Simulation summary

r2SCAN run on NbTa2N3 (P-6, No. 174) (remark: doubtful) finished: DOS near E_F (about ±0.2 eV) = 0.093 states/eV per atom
vdW-DF-cx run on IrMoWTa (F-43m, No. 216) finished: DOS near E_F (about ±0.2 eV) = 1.036 states/eV per atom, average v_F = 3.611 10⁵ m/s
PBEsol run on Pd2Be (I4/mmm, No. 139) finished: DOS near E_F (about ±0.2 eV) = 0.325 states/eV per atom, average v_F = 8.051 10⁵ m/s, Hill shear modulus = 76.34 GPa, E_VRH = 202.5 GPa, elastic modulus C11 = 339.7 GPa, elastic modulus C12 = 104.2 GPa
r2SCAN run on RuIr (P4/mmm) finished: DOS near E_F (about ±0.2 eV) = 0.868 states/eV per atom, Hill shear modulus = 241.8 GPa, E_VRH = 592.6 GPa, elastic modulus C11 = 720.9 GPa, elastic modulus C12 = 127.8 GPa, elastic modulus C13 = 234.5 GPa
LDA+SOC run on Ir3Zr (Pm-3m, No. 221), lattice parameters set to TaIr3 values finished: DOS near E_F (about ±0.2 eV) = 0.652 states/eV per atom, average v_F = 5.281 10⁵ m/s
r2SCAN run on gamma-AlTi (P4/mmm, No. 123), under 4 GPa finished: DOS near E_F (about ±0.2 eV) = 0.781 states/eV per atom, average v_F = 4.151 10⁵ m/s, direction-averaged Drude plasma frequency = 5.095 eV, bare in-plane plasma frequency ω_p,ab = 5.279 eV, c-axis Drude plasma frequency = 4.705 eV, directionally averaged resistivity–mean free path product = 8.914 10⁻¹⁶ Ω m²
revPBE run on γ′-Co3Ta, uniaxially strained by +2% along [001] finished: DOS near E_F (about ±0.2 eV) = 0.939 states/eV per atom, average v_F = 2.575 10⁵ m/s
r2SCAN run on AlNb2C MAX phase finished: DOS near E_F (about ±0.2 eV) = 0.372 states/eV per atom